When Y3AlN [Cmcm] is calculated with r²SCAN, the maximum integrated spin magnetization within an atomic sphere is 0.08 μ_B.
When Mg<sub>2</sub>Cu<sub>2</sub>Au<sub>3</sub> intermetallic [Cmmm] is calculated with r²SCAN, the cell volume per atom is 15.9 A^3/atom.
When Ba<sub>2</sub>Mg<sub>12</sub>Sn<sub>7</sub> intermetallic [P-3] is calculated with r²SCAN, the electric field gradient V<sub>zz</sub> at Ba is -4.97 ×10²¹ V/m², the Ba quadrupolar asymmetry parameter η<sub>Q</sub> is 0.00, the Ba NQCC (absolute value) is 28.3 MHz and the frequency of the uppermost Ba NQR line is 14.2 MHz.
When Sr4Ag5Zn2 [P2/m] is calculated with r²SCAN, the bandwidth of hyperbolic dispersion is 0.00 eV and the interband ε<sub>2</sub> averaged over 800–2500 nm is 33.